Calculated properties

| Crystal | System | Theory | Remark | Broken back-bond count per simulation cell |
|---|---|---|---|---|
| H-terminated 4H-SiC(000-1) (one H per top C) with 9.2 H per nm² replaced by Cl | 0.98 nm² slab cell | r2SCAN+rVV10 | a rebuilt layer, which a real surface needn't reach; on the hexagonally stacked one of this polytype's two terraces | 27 |
| HBr-adsorbed rutile SnO2(110) (surface density 2.3 HBr nm⁻², no preadsorbed species) | 1.29 nm² slab cell | r2SCAN+rVV10 | sensitive to the slab's thickness | 0 |
| initially bare bixbyite Y2O3(111), after replacing 0.5 O per nm² by S | 1.94 nm² cell | r2SCAN+rVV10 | - | 0 |
| clean adatom/rest-atom reconstructed Si(111)-(2×2) after uptake of 0.7 HCl/nm² | 1.53 nm² slab cell | r2SCAN+rVV10 | a rebuilt layer, which a real surface needn't reach | 6 |
| rearranged form of fluorinated α-Al2O3(1-102), with terminal F and bridging F, after adsorbing 6.6 HF per nm² | 1.22 nm² slab cell | r2SCAN+rVV10 | a rebuilt layer, which a real surface needn't reach | 17 |
| a rearranged form of bare β-Si3N4(0001), after adsorbing 4.0 Cl per nm² | 1.50 nm² cell | r2SCAN+rVV10 | a rebuilt layer, which a real surface needn't reach | 13 |
| HBr-covered hexagonal La2O3(0001) (11.6 HBr per nm², starting from the bare surface) | 1.20 nm² slab cell | r2SCAN+rVV10 | a rebuilt layer, which a real surface needn't reach | 34 |
| O-covered buckled-dimer Si0.5Ge0.5(100)-p(2×2) (6.5 O per nm², starting from the bare surface) | 1.23 nm² slab cell | r2SCAN+rVV10 | a rebuilt layer, which a real surface needn't reach; one random arrangement of the alloy | 16 |
| initially bare Ge(100), with buckled dimers (p(2×2)), after adsorbing 3.1 S per nm² | 1.28 nm² cell | r2SCAN+rVV10 | a rebuilt layer, which a real surface needn't reach | 2 |
| initially bare m-WO3(001) after adsorption of 5.5 HCl/nm² | 1.08 nm² slab cell | r2SCAN+rVV10 | - | 0 |
| Ru(10-10) surface carrying 2.2 adsorbed bromine atoms per nm², with no termination before adsorption | 0.92 nm² slab cell | r2SCAN+rVV10 | its electronic state is in doubt; r2SCAN+rVV10's magnetism here may be an artefact | 0 |
| initially clean anatase TiO2(001) after substitution of 3.1 O atoms per nm², each by 2 Cl | 1.28 nm² slab cell | r2SCAN+rVV10 | a rebuilt layer, which a real surface needn't reach; the starting surface has a lower form | 4 |
| initially bare Nb(110), after adsorbing 13.0 Br per nm² | 0.92 nm² cell | r2SCAN+rVV10 | a rebuilt layer, which a real surface needn't reach | 6 |
| Ag(100) surface carrying 12.0 adsorbed oxygen atoms per nm², with no termination before adsorption | 1.33 nm² slab cell | r2SCAN+rVV10 | a rebuilt layer, which a real surface needn't reach | 35 |
| initially bare Co(0001), after adsorbing 28.5 H per nm² | 0.63 nm² cell | r2SCAN+rVV10 | a lower structure may exist | 0 |
| (0001) surface of GaN, three quarters of its topmost gallium atoms capped by OH and the remainder by H2O, following adsorption of 7.6 HF per square nanometer | 1.05 nm² slab cell | r2SCAN+rVV10 | a rebuilt layer, which a real surface needn't reach; the polar slab has an unscreened field; the starting surface has a lower form | 7 |
| Rh(100) surface carrying 0.9 adsorbed fluorine atoms per nm², with no termination before adsorption | 1.15 nm² slab cell | r2SCAN+rVV10 | its electronic state is in doubt | 0 |
| HBr/In2O3(111) (bixbyite phase, coverage 5.1 nm⁻², clean starting surface) | 1.78 nm² slab cell | r2SCAN+rVV10 | a rebuilt layer, which a real surface needn't reach | 10 |
| Pd(100) surface carrying 6.6 adsorbed chlorine atoms per nm², with no termination before adsorption | 1.21 nm² slab cell | r2SCAN+rVV10 | its electronic state is in doubt; r2SCAN+rVV10's magnetism here may be an artefact | 0 |